Computed values

At the transition-state theory on ωB97M-V//r2SCAN+rVV10 level, the reaction [C4H10O3P]H* + Hf(NMe2)4 → [C4H10O3P]Hf(NMe2)3* + HNMe2 (Hf(NMe2)4 = tetrakis(dimethylamido)hafnium) at a full inhibitor layer of butylphosphonic acid (bound by BuPO3H2 + OH* → PC4H10O3* + H2O; 4.5 per nm²), less one molecule per cell, on m-ZrO₂(1̄11) hydroxylated with 4.5 bridging OH nm⁻² (1.33 nm² supercell, gas pressure 10 Pa) (remark: not checked against measurements; a chelated product may be lower; the reference layer relaxed to a lower form; with estimated vibrations) shows a k_B T² d ln k_des/dT for the gaseous product at 250 °C of 0.90 eV and a log10 of the desorption rate constant of the gaseous product in s⁻¹ at 250 °C of 10.8.
At the r2SCAN-D4//ωB97X-D3(BJ) level, the gas-phase electron-impact dissociative ionization CClBr + e⁻ → Cl⁺ + CBr + 2e⁻ shows a reaction threshold energy from thermochemistry at 0 K of 16.45 eV.
According to harmonic transition-state theory on r2SCAN+rVV10//rev-vdW-DF2, the reaction Cu(P(CH3)3)(acac)* + H* → Cu(P(CH3)3)* + Hacac* on Al-terminated θ-CuAl2(001) (Hacac: acetylacetone (enol), acac: acetylacetonate) (remark: the same calculation in rev-vdW-DF2 missed its lab check on barriers; a bond is so stretched that an adsorbate may be little more than its pieces; the barrier may be far too high, as the path may not begin at the reactant's lowest pose; probably too high; only an estimate, as no saddle converged) has a log10 k_fwd (s⁻¹ per site, unit coverages) at 200 °C of -3.5, a log10 k_fwd (s⁻¹ per site, unit coverages) at 300 °C of -0.2 and a log10 k_fwd (s⁻¹ per site, unit coverages) at 400 °C of 2.1.
According to r2SCAN, the 11 O atoms (those within 4 Å of the defect) at interstitial H (charge -1; as H on metal; nearest metals In at 1.7 Å, Ga at 2.9 Å, In at 2.9 Å, Ga at 3.4 Å and Ga at 3.5 Å) in InGaZnO₄ (amorphous, low density, 5.53 g/cm³) (remark: not checked against measurements; a learned potential made the glass; usually not the lowest form at this charge; includes a lasting rearrangement of the glass; without the cell's charged background, about 0.2 eV higher per unit of positive charge) has an average initial-state O 1s core-level binding energy shift relative to the same atoms in the defect-free structure of -0.05 eV.
According to rev-vdW-DF2//r2SCAN+rVV10, bis(cyclopentadienyl)dimethylhafnium adsorbed on a full inhibitor layer of acetic acid (bound by AcOH + OH* → C2H3O2* + H2O; 6.7 per nm²), less one molecule per cell, on non-crystalline HfO₂ with 6.7 surface OH groups per square nanometer (in-plane cell area 1.19 nm²) (remark: not checked against measurements; one patch of a glass that a learned potential made) has an E_ads of the molecule (negative = bound) of -0.63 eV.
At the rev-vdW-DF2//r2SCAN+rVV10 level, the etch step CH2F2(g) → CH2F (on 1 N) + F (on 1 Si) (CH2F2 breaking its C-F bond) on unpassivated β-Si₃N₄ (0001) surface (A_cell = 1.50 nm²) (remark: not checked against measurements; the surface is metastable, as it has a lower form) shows an adsorption energy E_ads before reaction (negative = exothermic) of -0.94 eV and an energy of reaction (infinitely separated reactants to product) of -3.21 eV.
According to r2SCAN+rVV10, a CoAl(110)/FE-Hf₀.₅Zr₀.₅O₂(001) (Pca2_1)/CoAl(110) junction at zero bias (short circuit) (8-cation-plane slab with ordered cations, CoAl in the CsCl structure epitaxially strained to the slab, atomically abrupt contacts, no domain walls, zero of polarization at cubic fluorite) (remark: not checked against measurements; the electrode is strained by up to 6.9%; sensitive to spin) has an out-of-plane internal field E_int in the film (positive if parallel to the polarization) of 4.9 MV/cm.
At the ωB97M-V//ωB97X-D3(BJ) level, the reaction H₂NO(g) → NH₂(g) + O(g) (remark: not checked against measurements) shows a bond dissociation energy at 0 K of 3.92 eV.
According to transition-state theory on rev-vdW-DF2//r2SCAN+rVV10, the etch step (*Ge)2(*GeH)Si(OH) + H2O(g) → (*Ge)(*GeH)Si(OH)2 + *GeH (H2O breaking the Si-Ge back bond) on Si0.5Ge0.5(100)-(2×1), with one H on each dimer atom (at the Si that starts bonded to O at 1.66, Ge at 2.39, Ge at 2.39 and Ge at 2.46 Å, whose 2.39 Å bond breaks, 1.22 nm² cell) (remark: r2SCAN+rVV10 missed its lab check on barriers; one random arrangement of the alloy) has a log10 of the elementary-step rate per free surface site in s⁻¹ from the gas at p = 1 Torr and T = 25 °C of -12.7, a log10 of the elementary-step rate per free surface site in s⁻¹ from the gas at p = 1 Torr and T = 250 °C of -6.3, a log10 of the elementary-step rate per free surface site in s⁻¹ from the gas at p = 1 Torr and T = 600 °C of -2.8, a common logarithm of the rate coefficient in s⁻¹ for crossing the barrier from the adsorbed state at 25 °C of -10.3, a common logarithm of the rate coefficient in s⁻¹ for crossing the barrier from the adsorbed state at 250 °C of -0.9 and a common logarithm of the rate coefficient in s⁻¹ for crossing the barrier from the adsorbed state at 600 °C of 4.1.
At the r2SCAN on HSE06 geometries level, the As–F complex (As_Si–Fᵢ) in Si (charge +1, spin 1/2, about Cs symmetry, nucleus: Si with 3 Si at 2.34 to 2.35 Å and 1 As at 2.39 Å, 3.44 Å from the atom with the most spin) (remark: this charge is never the stable one; probably depends on the cell's size; the isotropic part lacks core polarization) shows a ²⁹Si a_iso of -22.2 MHz and a silicon-29 dipolar hyperfine coupling constant (A∥ − A_iso)/2 of 0.32 MHz.
At the RPBE//rev-vdW-DF2 level, the bond scission of adsorbed CH₂CHO that gives CH₂CO* and H* on molybdenum (110) shows an activation energy (E_a) relative to the adsorbed reactant state of 0.56 eV.
At the r2SCAN on r2SCAN+rVV10 geometries level, Ta in place of Hf paired with N in place of O at the 180° domain wall on (010) in polar orthorhombic (Pca21) HfO2 (with the tetragonal pattern reversed and the polar layers in register, which is locally Pbca, charge 0, defect at (0, 0, 0) and (0.25, -0.25, 0.25) of the non-polar parent's cell, 3-fold O site, one defect per 53 Å² of wall) (remark: not checked against measurements) shows a defect–domain-wall binding energy (positive = attractive) of 0.089 eV and an abs(E_domain 1 − E_domain 2) of the defect of 0.000 eV.